DFT results

Zr2HfS2Se4 [#156], (0001) biaxial strain, ε∥ = +1.5%, ε⊥ = 0 by HSE06 => computed energy gap 1.21 eV
Pt2Ag5Au5 [#47] by MS-B86bl => computed energy gap 0.00 eV
CsSbN2 [#227] by OFR2 => computed energy gap 0.00 eV
Mg5Lu [P4/mmm] by r2SCAN => computed energy gap 0.00 eV
Cs4Au2SbP [Amm2] by TM => computed energy gap 0.87 eV
Ti3Co3Ge2Si [#189] by SCAN => computed energy gap 0.00 eV
C20H14N4 [#2], at 6 gigapascals by r2SCAN+D3(BJ) => computed energy gap 1.79 eV
Cu6TaVTe8 [P-4m2], +3% biaxial strain in the (110) plane, other dimensions held by vdW-DF2 => computed energy gap 0.63 eV